Simulation summary

Q: What does hybrid DFT (HSE06) give for Ti4CoRu5Ir2Al4 in Imm2 (middle pair) (remark: doubtful: it includes the strain energy of another functional's geometry)?
A: The interaction energy of the pair (negative for attraction) is 0.142 eV.

Task: estimate the DFT (PBEsol) result for P substituting for S in Li4SSe in P4/mmm (1 in 4).
Answer: net spin moment of the cell 1 μB and largest spin moment on one atom 0.363 μB